Calculations on an O atom (neighbours Ga at 1.82 Å (which has 5 O), Ga at 1.85 Å (4 O), In at 2.30 Å (6 O), In at 2.62 Å (6 O)) in a-InGaZnO$_4$ (cooling rate 270 K/ps) (defect-free, melt-quenched sample 2, broadened by 1 eV, energy scale aligned to the experimental peak of ZnO) with r²SCAN with half a core hole (remark: not checked against measurements; a learned potential made the glass) yield an O K-edge absorption cross section at the 1st of 3 peaks of 0.93 Mb, an O K-edge XAS intensity at the top of peak 2 of 3 (as a cross section) of 1.19 Mb and an O K-edge XANES intensity at the top of peak 3 of 3 (as a cross section) of 1.20 Mb.